We ran optB86b-vdW+SOC on tetragonal SnCe3La3Mg in P-4m2 (+3% isotropic strain within the (110) plane) and found that its magnetic moment per atom is 0.4 μ_B/atom.
When orthorhombic Ni2PtCo3Fe2 in Pmm2 is calculated with EAM (force field), the K0 is 173 GPa.
When monoclinic ordered Zr0.5Hf0.5SeTe in P2/m (uniaxial strain ∥ [100]: -1.5%) is calculated with DFT-HSE06 (remark: doubtful: so small a gap may close between the k-points), the computed band gap is 0.0 eV.
When orthorhombic CrTiAs2 in Pmc21 is calculated with DFT-PBEsol, the density ρ is 6.478 g cm⁻³, the mean distance to the closest neighbouring atom is 2.473 Å, the cell parameter a is 3.531 Å, the lattice constant b is 6.211 Å, the unit-cell parameter c is 5.837 Å and the Cr-site bond length averaged over the 6 nearest neighbours is 2.496 Å.